First-principles data

crystal & space group & system & theory & remark & result \\
\hline
Y2Ru2O7 & Fd-3m & -1% biaxial strain in the (001) plane & MACE-MPA-0 (machine-learned potential) & - & energy relative to the unstrained cell 2.277 meV/atom; mean in-plane stress, positive in tension -2.988 GPa \\
alpha-PbO2 & - & uniaxial strain ∥ [100]: -0.8% & PBEsol & - & energy relative to the unstrained cell 0.219 meV/atom; uniaxial stress, positive in tension -0.644 GPa \\
Cu4AlInS6 & Cm & +2% uniaxial strain along [001], other dimensions held & CHGNet 0.3.0 (machine-learned potential) & - & energy relative to the unstrained cell 2.232 meV/atom; uniaxial stress, positive in tension 1.827 GPa \\
SnGeBi4Se8 & - & ultrathin sheet, ε_biax = +2% in plane & r2SCAN+D3(BJ) & - & energy relative to the unstrained cell 5.105 meV/atom; mean in-plane stress, positive in tension 1.953 N/m \\
tetragonal ScSbS & P4/nmm, tetragonal & under uniaxial strain of +4.5% in the [001] direction, other dimensions fixed & PET-OMat-S (machine-learned potential) & - & energy relative to the unstrained cell 17.05 meV/atom; uniaxial stress, positive in tension 5.388 GPa \\
monoclinic NiCoGeSi & Pm, monoclinic & (001) biaxial strain, ε = +1% & MACE-MPA-0 (machine-learned potential) & - & energy relative to the unstrained cell 1.825 meV/atom; mean in-plane stress, positive in tension 2.300 GPa \\
orthorhombic MoO3 & Cmcm, orthorhombic & (100) biaxial strain, ε = -1.6% & r2SCAN+rVV10 & - & energy relative to the unstrained cell 5.073 meV/atom; mean in-plane stress, positive in tension -3.882 GPa \\
PtN2 & Pa-3 & +0.8% biaxial strain in the (001) plane & LDA & - & energy relative to the unstrained cell 3.198 meV/atom; mean in-plane stress, positive in tension 6.949 GPa \\
orthorhombic SeO2 & Pmc21, orthorhombic & (010) biaxial strain, ε = -1% & CHGNet 0.3.0+D3(BJ) (machine-learned potential) & doubtful: it relaxed to a cell whose proportions differ from the given one's by over 8% & energy relative to the unstrained cell 0.411 meV/atom; mean in-plane stress, positive in tension -0.588 GPa \\
monoclinic SnPb3S4 & C2/c, monoclinic & uniaxial strain ∥ [001]: -1% & PET-OMat-S (machine-learned potential) & - & energy relative to the unstrained cell 0.412 meV/atom; uniaxial stress, positive in tension -0.500 GPa \\
tetragonal VTi4Ge3 & I4/mcm, tetragonal & uniaxial strain ∥ [110]: +2.4% & PET-OMAD-S (machine-learned potential) & - & energy relative to the unstrained cell 6.357 meV/atom; uniaxial stress, positive in tension 5.510 GPa \\
hexagonal Co3Ti3GeSi2 & P-6, hexagonal & uniaxial strain ∥ [0001]: +1.5% & SevenNet-0 (machine-learned potential) & - & energy relative to the unstrained cell 1.030 meV/atom; uniaxial stress, positive in tension 1.701 GPa \\
Ca2AuO2I & R-3m & +0.75% biaxial strain in the (10-10) plane & LDA & - & energy relative to the unstrained cell 0.725 meV/atom; mean in-plane stress, positive in tension 0.812 GPa \\
YFeIrSi2 & I-4m2 & +2% biaxial strain in the (001) plane, other dimensions held & MACE-MPA-0 (machine-learned potential) & - & energy relative to the unstrained cell 13.32 meV/atom; mean in-plane stress, positive in tension 6.335 GPa \\
tetragonal Mo5Ta2Ti & I4/mmm, tetragonal & uniaxial strain ∥ [110]: -1.6% & EAM (force field) & - & energy relative to the unstrained cell 3.369 meV/atom; uniaxial stress, positive in tension -4.101 GPa \\
cubic GaMn3 & Fm-3m, cubic & (111) biaxial strain, ε = +3% & MACE-MPA-0 (machine-learned potential) & - & energy relative to the unstrained cell 21.84 meV/atom; mean in-plane stress, positive in tension 8.895 GPa \\
Ba3As2Sb & P-62m & -2.4% biaxial strain in the (10-10) plane & PBEsol & - & energy relative to the unstrained cell 6.825 meV/atom; mean in-plane stress, positive in tension -1.188 GPa \\
tetragonal BiNaS2 & I41/amd, tetragonal & under uniaxial strain of +1% in the [110] direction, other dimensions fixed & MACE-MPA-0 (machine-learned potential) & - & energy relative to the unstrained cell 0.700 meV/atom; uniaxial stress, positive in tension 0.926 GPa \\
cubic Pt3Ta & Pm-3m, cubic & +2% biaxial strain in (110), no Poisson relaxation & r2SCAN & doubtful & energy relative to the unstrained cell 22.68 meV/atom \\
tetragonal AlCr8 & I4/mmm, tetragonal & under uniaxial strain of +1% in the [001] direction, other dimensions fixed & r2SCAN & doubtful & energy relative to the unstrained cell 1.822 meV/atom \\
triclinic Rb2TeSeS4 & P1, triclinic & uniaxial strain ∥ [001]: +2.4% & PET-OMat-S (machine-learned potential) & - & energy relative to the unstrained cell 0.476 meV/atom; uniaxial stress, positive in tension 0.177 GPa \\
Ag & - & (110) biaxial strain, ε = -0.75% & SevenNet-0 (machine-learned potential) & - & energy relative to the unstrained cell 0.554 meV/atom; mean in-plane stress, positive in tension -0.653 GPa \\
Mn4N & Pm-3m & +3% biaxial strain in the (110) plane, other dimensions held & SevenNet-l3i5 (machine-learned potential) & - & energy relative to the unstrained cell 26.88 meV/atom; mean in-plane stress, positive in tension 10.71 GPa \\
triclinic SiO2 & P1, triclinic & under uniaxial strain of +2% in the [100] direction, other dimensions fixed & r2SCAN & - & energy relative to the unstrained cell 2.512 meV/atom; uniaxial stress, positive in tension 2.717 GPa \\
cubic GaAu2Mg & Fm-3m, cubic & +2.4% biaxial strain in (001), no Poisson relaxation & r2SCAN & doubtful & energy relative to the unstrained cell 10.45 meV/atom \\
orthorhombic Cd4SeTeS2 & Amm2, orthorhombic & (100) biaxial strain, ε = +1.6% & r2SCAN & - & energy relative to the unstrained cell 3.266 meV/atom; mean in-plane stress, positive in tension 1.284 GPa \\
Lu2Sc6SbAs7 & Imm2 & +1% uniaxial strain along [010] & PBEsol & - & energy relative to the unstrained cell 1.005 meV/atom; uniaxial stress, positive in tension 1.679 GPa \\
hexagonal YSc3N2 & P63/mmc, hexagonal & (0001) biaxial strain, ε = +2.4% & PET-MAD-S 1.6 (machine-learned potential) & - & energy relative to the unstrained cell 14.41 meV/atom; mean in-plane stress, positive in tension 5.514 GPa \\
L12-ordered Pt3Co & - & (110) biaxial strain, ε = +2% & PET-OMat-S (machine-learned potential) & - & energy relative to the unstrained cell 12.60 meV/atom; mean in-plane stress, positive in tension 6.904 GPa \\
stibnite Sb2S3 & Pnma & +2.25% shear strain between [001] and [010] & SevenNet-0+D3(BJ) (machine-learned potential) & - & energy relative to the unstrained cell 0.953 meV/atom; shear stress 0.591 GPa \\
tetragonal GaNbZr & I4/mmm, tetragonal & uniaxial strain ∥ [110]: +1% & PET-OMAD-S (machine-learned potential) & - & energy relative to the unstrained cell 1.184 meV/atom; uniaxial stress, positive in tension 1.996 GPa \\
corundum-type V2O3 & R-3c & +3.38% shear strain between [0001] and [11-20] & PET-OMat-S (machine-learned potential) & - & energy relative to the unstrained cell 2.984 meV/atom; shear stress 2.614 GPa \\